First-principles data

Within binary-encounter-Bethe (BEB) theory on Hartree-Fock orbitals with an ωB97M-V threshold, gaseous ReO3(OMe) (name: methoxotrioxorhenium) (remark: not checked against measurements; Hartree-Fock's electronic state may differ from DFT's) is found to have a maximum total electron-impact ionization cross section of 11.0 Å² and an electron impact energy at maximum σ_ion of 98 eV.

gaseous Au(CO) (name: carbonylgold) was studied in binary-encounter-Bethe (BEB) theory on Hartree-Fock orbitals with an ωB97M-V threshold (remark: not checked against measurements; Hartree-Fock's electronic state may differ from DFT's), where its maximum total electron-impact ionization cross section equals 8.38 Å² and its electron impact energy at maximum σ_ion equals 82 eV.

Within binary-encounter-Bethe (BEB) theory on Hartree-Fock orbitals with an ωB97M-V threshold, gaseous GeMe3(SiH3) (name: trimethyl(silyl)germane) (remark: not checked against measurements) is found to have a maximum total electron-impact ionization cross section of 16.7 Å² and an electron impact energy at maximum σ_ion of 66 eV.

gaseous Se(SH)2 (name: bis(sulfanyl)selenium) was studied in binary-encounter-Bethe (BEB) theory on Hartree-Fock orbitals with an ωB97M-V threshold (remark: not checked against measurements), where its maximum total electron-impact ionization cross section equals 12.1 Å² and its electron impact energy at maximum σ_ion equals 60 eV.

gaseous InCl3(OMe2) (name: trichloro(dimethyl ether)indium) was studied in binary-encounter-Bethe (BEB) theory on Hartree-Fock orbitals with an ωB97M-V threshold (remark: not checked against measurements), where its maximum total electron-impact ionization cross section equals 19.5 Å² and its electron impact energy at maximum σ_ion equals 76 eV.

gaseous NbCl4(NHMe) (name: tetrachloro(methylamido)niobium) was studied in binary-encounter-Bethe (BEB) theory on Hartree-Fock orbitals with an ωB97M-V threshold (remark: not checked against measurements; Hartree-Fock's electronic state may differ from DFT's), where its maximum total electron-impact ionization cross section equals 20.4 Å² and its electron impact energy at maximum σ_ion equals 74 eV.

gaseous TaO(OH) (name: hydroxooxotantalum) was studied in binary-encounter-Bethe (BEB) theory on Hartree-Fock orbitals with an ωB97M-V threshold (remark: not checked against measurements; Hartree-Fock's electronic state may differ from DFT's; spin-contaminated), where its maximum total electron-impact ionization cross section equals 7.95 Å² and its electron impact energy at maximum σ_ion equals 77 eV.

Within binary-encounter-Bethe (BEB) theory on Hartree-Fock orbitals with an ωB97M-V threshold, gaseous Ru(acac)(cod) (name: (acetylacetonato)(1,5-cyclooctadiene)ruthenium) (remark: not checked against measurements; Hartree-Fock's electronic state may differ from DFT's) is found to have a maximum total electron-impact ionization cross section of 38.7 Å² and an electron impact energy at maximum σ_ion of 78 eV.